{"compound": "an isolated pair of neutral H and Te atoms", "system": "lowest electronic state found, the interaction energy over the bare nuclei's repulsion", "method": "scalar-relativistic r2SCAN", "remark": "not checked against measurements", "screening function (0.25 Å apart)": 0.230, "screening function (0.3 Å apart)": 0.186, "screening function (0.35 Å apart)": 0.150, "screening function (0.4 Å apart)": 0.122, "screening function (0.45 Å apart)": 0.0997, "screening function (0.5 Å apart)": 0.0828}
{"compound": "an isolated pair of neutral Be and Re atoms", "system": "lowest electronic state found, the interaction energy over the bare nuclei's repulsion", "method": "scalar-relativistic r2SCAN", "remark": "not checked against measurements", "screening function (0.45 Å apart)": 0.0684, "screening function (0.5 Å apart)": 0.0554, "screening function (0.6 Å apart)": 0.0374}
{"compound": "neutral F atom interacting with a neutral Zr atom in vacuum", "system": "pair potential normalized to the Coulomb repulsion of the bare nuclei, lowest electronic state obtained", "method": "scalar-relativistic r2SCAN", "remark": "not checked against measurements", "screening function (0.15 Å apart)": 0.341, "screening function (0.2 Å apart)": 0.267, "screening function (0.25 Å apart)": 0.210, "screening function (0.3 Å apart)": 0.165, "screening function (0.35 Å apart)": 0.131, "screening function (0.4 Å apart)": 0.106}
{"compound": "neutral C atom interacting with a neutral Ar atom in vacuum", "system": "pair potential normalized to the Coulomb repulsion of the bare nuclei, lowest electronic state obtained", "method": "scalar-relativistic r2SCAN", "remark": "not checked against measurements", "screening function (2.4 Å apart)": -7.88e-05}